Relaxed structures from a DFT study of these cases:
- bulk polar (Pca21) Hf0.5Zr0.5O2; ordered alloy, stress-free
- bulk rock-salt TiN; stress-free
- a shorted capacitor of polar (Pca21) Hf0.5Zr0.5O2 (001) between Ti-ended TiN(111) electrodes; 8 cation planes thick, ordered alloy, rock-salt TiN strained to fit the film, abrupt single-domain model

They can include metastable forms, forms that only their symmetry keeps from distorting, and reference structures, such as a clean host or a free molecule. Many lattices were held, and may come from another functional. Learned potentials proposed many of the starting structures, and made any amorphous part.

A periodic stack of film and electrode (24 Hf, 30 N, 95 O, 40 Ti and 24 Zr atoms), relaxed in r2SCAN+rVV10 with its third lattice vector free:
213
Lattice="5.2453 0 0 0.0046 15.1053 0 0.8743 -7.7435 29.9055" pbc="T T T"
Hf 0.027 9.841 0.001
Zr 2.73 12.509 0.039
O 0.872 1.443 0.724
O 3.525 5.891 0.712
O 0.885 6.486 0.73
O 3.5 0.808 0.81
O 1.067 11.379 0.82
O 4.117 3.437 1.032
O 1.484 3.862 1.043
O 1.574 13.892 0.98
O 4.139 8.519 1.079
O 3.778 11.089 1.096
O 1.522 8.831 1.2
O 4.247 13.594 1.16
Zr 2.82 -0.232 2.438
Hf 0.195 2.44 2.402
Zr 2.829 4.826 2.395
Hf 0.236 7.491 2.444
Hf 0.135 12.355 2.44
Zr 2.836 9.849 2.501
O 4.564 0.807 3.242
O 1.915 1.426 3.196
O 4.586 5.847 3.207
O 1.96 6.483 3.197
O 1.873 11.427 3.287
O 3.867 3.456 3.634
O 1.229 3.804 3.641
O 1.184 13.809 3.626
O 3.89 8.522 3.692
O 1.228 8.818 3.736
O 3.846 13.463 3.661
Hf 5.138 -0.269 4.941
Zr 2.514 2.416 4.944
Hf 5.137 4.785 4.944
Zr 2.52 7.47 4.99
Hf 5.137 9.845 4.99
Zr 2.517 12.482 4.974
O 3.386 0.725 5.686
O 0.762 1.398 5.717
O 3.396 5.769 5.687
O 0.774 6.442 5.735
O 3.383 10.785 5.707
O 0.758 11.486 5.767
O 1.459 -1.239 6.217
O 4.106 3.408 6.196
O 1.46 3.785 6.197
O 4.108 8.441 6.242
O 4.111 13.478 6.231
O 1.475 8.821 6.263
Zr 2.845 -0.249 7.488
Hf 0.221 2.43 7.478
Zr 2.838 4.782 7.479
Hf 0.238 7.481 7.5
Zr 2.853 9.828 7.522
Hf 0.234 12.521 7.513
O 1.978 1.45 8.202
O 4.598 5.808 8.235
O 1.974 6.476 8.246
O 1.99 11.531 8.234
O 4.589 0.765 8.252
O 4.614 10.834 8.263
O 3.902 3.428 8.73
O 1.262 3.802 8.735
O 3.91 -1.61 8.78
O 1.269 -1.219 8.775
O 3.923 8.461 8.785
O 1.277 8.839 8.793
Zr 2.516 -2.584 10.05
Hf 5.116 -0.259 10.041
Zr 2.53 2.4 10.015
Hf 5.154 4.787 9.987
Zr 2.534 7.472 10.038
Hf 5.148 9.814 10.038
O 0.735 1.438 10.719
O 3.407 0.753 10.821
O 3.423 5.797 10.76
O 0.793 6.44 10.822
O 3.408 10.812 10.781
O 0.78 11.485 10.767
O 4.103 3.442 11.23
O 4.078 -1.615 11.338
O 1.435 -1.235 11.311
O 1.462 3.8 11.267
O 4.128 8.45 11.33
O 1.483 8.828 11.331
Hf 5.476 -2.615 12.549
Hf 5.455 2.461 12.498
Zr 2.855 4.788 12.523
Hf 5.525 7.485 12.577
Zr 2.893 9.824 12.583
Zr 2.818 -0.294 12.672
O 1.907 1.46 13.132
O 4.652 10.778 13.341
O 1.995 11.508 13.314
O 4.614 5.832 13.361
O 1.984 6.448 13.386
O 4.491 0.903 13.511
O 3.951 3.449 13.714
O 1.182 -1.235 13.813
O 1.328 3.764 13.803
O 3.979 -1.749 13.852
O 4 8.415 13.88
O 1.375 8.845 13.885
Zr 2.607 2.212 14.932
Hf 5.204 4.726 15.023
Zr 2.445 -2.488 15.087
Hf 5.149 9.763 15.114
Hf 4.847 -0.287 15.151
Zr 2.554 7.477 15.157
O 1.006 1.113 15.948
O 3.829 -3.982 16.006
O 1.185 -3.958 16.056
O 3.927 3.592 16.122
O 1.267 6.035 16.065
O 3.903 6.109 16.102
O 1.001 -1.488 16.306
O 1.317 3.506 16.327
O 3.772 1.129 16.442
O 1.24 8.609 16.412
O 3.91 8.619 16.399
O 3.732 -1.517 16.559
Zr 2.259 -0.092 17.21
Hf 5.122 -2.931 17.398
Hf 5.15 2.483 17.411
Zr 2.599 4.828 17.404
Hf 5.234 7.202 17.363
Zr 2.585 9.926 17.52
O 0.787 -4.535 18.642
O 3.429 2.81 18.648
O 3.441 -3.288 18.664
O 0.873 1.132 18.669
O 0.753 -1.709 18.839
O 3.346 -0.206 18.93
Ti 4.249 4.34 19.92
Ti 4.274 -4.749 19.982
Ti 1.716 2.832 19.964
Ti 1.605 5.896 19.953
Ti 4.204 7.363 20.027
Ti 1.561 8.931 20.018
Ti 1.655 -3.22 20.055
Ti 4.228 -1.715 20.095
Ti 1.585 -0.207 20.121
Ti 4.218 1.309 20.056
N 5.149 2.824 21.095
N 2.504 4.35 21.096
N 5.111 5.86 21.061
N 2.451 7.391 21.07
N 5.082 8.875 21.132
N 2.503 -4.724 21.157
N 5.13 -3.215 21.156
N 2.482 -1.705 21.203
N 5.09 -0.201 21.195
N 2.494 1.319 21.162
Ti 0.715 -4.713 22.345
Ti 0.759 1.324 22.338
Ti 3.373 2.845 22.306
Ti 0.731 4.349 22.261
Ti 3.36 5.85 22.264
Ti 0.743 7.362 22.295
Ti 3.346 8.874 22.311
Ti 3.374 -3.214 22.359
Ti 0.757 -1.704 22.384
Ti 3.383 -0.187 22.364
N 1.627 2.833 23.543
N 4.249 4.347 23.515
N 1.61 5.857 23.524
N 4.226 7.369 23.537
N 4.236 -4.723 23.578
N 1.622 -3.215 23.591
N 4.243 -1.702 23.6
N 1.615 -0.181 23.604
N 4.244 1.326 23.573
N 1.607 8.88 23.552
Ti 2.49 4.358 24.747
Ti 5.118 -6.233 24.786
Ti 2.499 -4.722 24.813
Ti 5.109 -3.214 24.845
Ti 2.495 -1.69 24.844
Ti 2.501 1.316 24.825
Ti 5.108 2.827 24.794
Ti 5.085 5.862 24.751
Ti 2.481 7.366 24.774
Ti 5.116 -0.184 24.856
N 3.383 2.845 25.95
N 0.771 4.352 25.925
N 3.355 5.85 25.936
N 3.342 -6.232 25.988
N 0.768 -4.714 26.001
N 5.98 -1.685 26.038
N 3.362 -0.184 26.034
N 5.979 1.325 26.04
N 5.955 7.373 25.977
N 3.386 -3.228 26.056
Ti 4.276 4.342 27.013
Ti 1.623 5.872 27.037
Ti 1.549 -6.212 27.129
Ti 4.288 -4.773 27.108
Ti 1.641 -3.188 27.095
Ti 4.248 -1.711 27.144
Ti 1.662 2.859 27.056
Ti 4.155 7.363 27.094
Ti 1.636 -0.188 27.184
Ti 4.187 1.35 27.17
O 2.564 4.389 28.226
O 5.142 2.961 28.328
O 2.341 7.334 28.341
O 5.1 -6.379 28.375
O 5.007 5.87 28.416
O 2.37 1.408 28.488
Zr 3.464 -5.33 29.823
Zr 3.44 -0.28 29.829
Hf 6.022 7.262 29.8
Hf 6.069 -2.844 29.862
